LiAgAl₂Te₄ (space group I4̄, No. 82) / r2SCAN+rVV10 / volume: 29.9 Å³ per atom
CaV₂O₆ (calcium metavanadate) (space group I4/mmm, No. 139) / HSE06 hybrid DFT / volume: 14.1 Å³ per atom